DFT results

crystal  space group  functional  volume per atom [Å³/atom]
Cd2Ba5Li4S9  #160  GGA-PBEsol  25.5